Calculated properties

- monoclinic ordered HgS0.75Te0.125Se0.125 (Pm, monoclinic): MACE-MPA-0 (machine-learned potential) formation energy per atom -0.14 eV atom⁻¹